DFT results

Within r2SCAN-D4//ωB97X-D3(BJ), the gas-phase dissociative electron attachment e⁻ + Mg(OH)(OiPr) → Mg(OH)⁻ + OiPr (remark: not checked against measurements) is found to have an Eth (thermochemical, 0 K) of 2.83 eV.
Within PBE0-D3(BJ) on r2SCAN+rVV10 geometries, CH₂-bridged OSG (SiCOH) with CH₂ at 25% of the bridging sites (modeled as Si₃₂C₁₆O₄₈H₃₂) (128-atom supercells, 5 samples) (remark: the glass is a bond-switching model) is found to have a calculated median zone-centre band gap, inclusive of band-tail states of 7.08 eV.
An O atom (bonded to 1 In, 1 Ga and 1 Zn; 2.29 Å from the defect) at interstitial H (charge -1; as a hydroxyl; nearest metals Zn at 2.4 Å, In at 2.7 Å, Zn at 2.8 Å, In at 2.9 Å and In at 2.9 Å) in low-density non-crystalline InGaZnO₄ (mass density 5.24 g/cm³) was studied in LAK on r2SCAN geometries (remark: such values missed their lab check; a learned potential made the glass; it may ionize in a larger cell; metals trap two of the electrons, and in HSE06 such forms are almost never as stable as charge +1), where its ¹⁷O quadrupolar coupling constant C_Q equals 4.94 MHz.
Within r2SCAN+rVV10, a C atom (in C7H12NZr; bonded to 3 H and N; one of 2 alike) of the adsorbed product of the step O-Zr(C5H5)(NMe2)2* → O-ZrH(C5H5)(NMe2)* + MeN=CH2 (earlier: ZrCp(NMe2)3 binds at O-H and loses NMe2 as HNMe2) on low-cristobalite SiO₂ (101) facet terminated by single silanols at 4.9/nm² (surface coverage 0.61 nm⁻²) (remark: the product may have lower forms) is found to have a length of the shortest carbon–hydrogen bond of 1.09 Å, a maximum bond distance r_max(C–H) of 1.10 Å, a d_C-N of 1.46 Å and a vertical distance above the highest heavy atom of the adsorbate-free surface of 2.1 Å.
In vacancy with added H near the amorphous HfO₂/amorphous In₂O₃ interface (3.0 Å into the a-In₂O₃ from interface 1) was studied in HSE06 (remark: one site in one model), where its total spin magnetic moment (q = -1) equals 1 μB, its nearest-neighbour distance of the H atom (H–O), q = -1 equals 0.986 Å, its net atomic charge on the H atom from IAO population analysis, charge state -1 equals 0.36 e and its maximum Hirshfeld spin moment on a single atom (O), charge state -1 equals 0.63 μB.
the gas-phase reaction Ta(OMe)5 + HF → TaF(OMe)4 + MeOH was studied in transition-state theory on ωB97M-V//PBE0-D3(BJ) (remark: not checked against measurements; the reactants first form a complex; a lower saddle may have been missed; the barrier from the reactants' complex may be much higher), where its log10(k_obs/s⁻¹) under pseudo-first-order conditions, 100 Pa co-reactant, 200 °C equals 5.9, its log10(k_obs/s⁻¹) under pseudo-first-order conditions, 100 Pa co-reactant, 300 °C equals 5.3 and its log10(k_obs/s⁻¹) under pseudo-first-order conditions, 100 Pa co-reactant, 400 °C equals 4.8.
Within HSE06 (partly with r2SCAN force constants) + T-matrix and Boltzmann transport, the W_Al defect in aluminum arsenide (charge state +1, 2 unpaired electrons, free-carrier scattering neglected, defect concentration 1 × 10²⁰ cm⁻³, T = 300 K, RTA) (remark: the same calculation in r2SCAN missed its lab check on dopants that give free carriers; the defect's scattering is probably a little low; leaves out scattering by the defect's spin or reorientation) is found to have a phonon frequency at 50% thermal conductivity accumulation of 2.5 THz and a phonon mean free path ℓ at which the normalised accumulated κ is 50% of 87 nm.
RbAg₅Se₃ (P4/nbm) (r2SCAN-relaxed structure) was studied in r2SCAN+SOC + Boltzmann transport with a constant relaxation time (remark: the same calculation in r2SCAN missed its lab check on Hall coefficients for a constant mean free path; its Fermi surface is small, so slight doping could change this greatly; a component's sign depends on the scattering that is assumed; so anisotropic that a polycrystal's value can lie far from the mean), where its ordinary RH (B ∥ a, B → 0, 295 K) equals -905 ×10⁻¹⁰ m³/C, its initial slope dρ_H/dB of the ordinary Hall resistivity at 295 K for B ∥ c (negative if electron-like) equals -664 ×10⁻¹⁰ m³/C and its directional mean of the ordinary Hall coefficient for ωcτ ≪ 1 at 295 K (RH < 0 for electrons) equals -825 ×10⁻¹⁰ m³/C.